First-principles data

Crystal	System	Functional	Remark	Arrhenius activation energy of the gaseous product's desorption step, 250 °C [eV]	log10 of the pre-exponential factor for product desorption in s⁻¹ at 250 °C	lg(k_des/s⁻¹) for gaseous product desorption, T = 250 °C
bare Cu(111)	reaction C8H17S* + H2O → OctSH + OH* at a full inhibitor layer of 1-octanethiol (bound by OctSH → C8H17S* + ½ H2; 6.1 per nm²), 1.48 nm² cell, gas at 10 Pa	transition-state theory on r2SCAN+rVV10	this method missed its lab check on layers' densities and losses	1.48	21.2	7.0
bare (110) face of tungsten	reaction C6H9* + H2 → BuCCH + H* at a full inhibitor layer of 1-hexyne (bound by BuCCH → C6H9* + ½ H2; 5.4 per nm²), 1.48 nm² surface unit cell, gas-phase pressure of 10 Pa	transition-state theory on r2SCAN+rVV10	this method missed its lab check on layers' densities and losses	4.17	20.5	-19.6